Computed values

amorphous Al2O3 with 7.2 OH per nm², reaction O-H* + MoO2Cl2 → O-MoO2Cl* + HCl at a full inhibitor layer of butyl(dimethylamino)dimethylsilane (bound by SiMe2(nBu)(NMe2) + H* → SiC6H15* + C2H7N; 2.7 per nm²), less one molecule per cell,, 1.11 nm² cell / r2SCAN+rVV10 (remark: not checked against measurements; one patch of a glass that a learned potential made; the reference layer relaxed to a lower form; the slab has a lower form) / transition-state energy referenced to the reactants at infinite separation: -0.20 eV / activation barrier from the adsorbed state: 0.81 eV / ΔE, separated reactants → adsorbed products: -0.60 eV / ΔEr for non-interacting reactants going to non-interacting products: -0.35 eV
pristine β-Si₃N₄(0001), surface N atom (bonded to 2 Si, and to C of the adsorbate; 0.3 Å below the adsorbate-free surface's top heavy atom; one of 2 alike) beside reacted acetylacetone (enol) (split into C5H7O2 (on N and Si) and H (on N)), 0.67 nm⁻² coverage / r2SCAN on r2SCAN+rVV10 geometries (remark: the surface is metastable, as it has a lower form; other products may be lower) / Bader atomic charge q(N) in the electronic ground state: -1.91 e / Q_Bader of N (final state, incl. core-hole charge): -1.52 e
W native oxide, modeled as a-WO₃ with 4.1 OH/nm², reaction O-H* + Ru(C6H6)(chd) → O-Ru(chd)(C6H6·H)* (Ru(C6H6)(chd) = (benzene)(1,3-cyclohexadiene)ruthenium), supercell area 1.46 nm², p_gas = 10 Pa / transition-state theory on rev-vdW-DF2//r2SCAN+rVV10 (remark: this method missed its lab check on sticking probabilities; a lower path may exist; one patch of a glass that a learned potential made; with estimated vibrations) / log10 of the first-order rate constant for reaction of the adsorbed species, in s⁻¹, at 250 °C: 3.2
tetragonal niobium tetratelluride (P4/mcc), r2SCAN-optimized geometry / r2SCAN + SOC + Boltzmann transport with a constant relaxation time (remark: the same calculation in r2SCAN missed its lab check on Hall coefficients for a constant mean free path; without dispersion, so weakly bound layers or chains may lie too far apart; so anisotropic that a polycrystal's value can lie far from the mean) / normal Hall coefficient at 295 K (low field along a, negative for n-type conduction): -5.99 ×10⁻¹⁰ m³/C / normal Hall coefficient at 295 K in a weak magnetic field parallel to c (negative for n-type conduction): -46.3 ×10⁻¹⁰ m³/C / directional mean of the ordinary Hall coefficient for ωcτ ≪ 1 at 295 K (RH < 0 for electrons): -19.4 ×10⁻¹⁰ m³/C
the gas-phase ligand exchange TiCl4 + BH3 → TiHCl3 + BH2Cl / PBE0-D3(BJ)//ωB97X-D3(BJ) (remark: not checked against measurements) / enthalpy change of the reaction at 298 K: 71.9 kJ/mol
β-Ga2O3 (C2/m), N on O's site next to interstitial H, in its lowest form at each charge / r2SCAN (remark: the pair may not be bound; the supercell may bias an open shell's anisotropy; not checked against measurements) / lowest principal value of the defect elastic dipole, q = +3, Fermi energy at the valence-band maximum (expansion positive): -1.7 eV / second-largest principal value of the elastic dipole tensor Pij at q = +3 with the Fermi level at the valence band edge (positive sign for expansion): 13.1 eV / highest elastic dipole principal value for the defect with charge +3, Fermi level at the top of the valence band (expansion positive): 16.5 eV
CHNH* → CH* + NH* on Si-terminated NiSi₂(111) / optB88-vdW//rev-vdW-DF2 (remark: not checked against measurements) / energy of reaction with all species adsorbed separately: 0.43 eV
pair of neutral Si and Rh atoms in vacuum, head-on approach along the lowest potential curve found, at the stated c.m. energy / scalar-relativistic PBE0 (remark: not checked against measurements) / r_min at 1000 eV: 0.528 Å / r_min at 3000 eV: 0.3579 Å